DFT results

formula  functional  result
cubic PrMg$_2$(110)/cubic CdS(110) interface  r²SCAN+rVV10  minimum interfacial distance 2.63 Å; interface dipole Δ -1.08 eV
cubic PbS(110) on a cubic Ca$_3$PN(110) substrate, coincidence cell 2  r²SCAN+rVV10 with HSE06 band edges  valence band offset E$_v$(PbS) − E$_v$(Ca$_3$PN) -0.522 eV; conduction band offset E$_c$(PbS) − E$_c$(Ca$_3$PN) -1.70 eV
cubic La$_2$Zr$_2$O$_7$(110) on a cubic LuNiSb(110) substrate  r²SCAN+rVV10 with HSE06 band edges  valence band offset E$_v$(La$_2$Zr$_2$O$_7$) − E$_v$(LuNiSb) -4.04 eV; conduction band offset E$_c$(La$_2$Zr$_2$O$_7$) − E$_c$(LuNiSb) 1.16 eV
cubic BaZrO$_3$(100)/tetragonal Rb$_2$HgO$_2$(001) interface  r²SCAN+rVV10  ideal work of separation 1.73 J/m^2; minimum interfacial distance 2.26 Å; interface dipole Δ 3.71 eV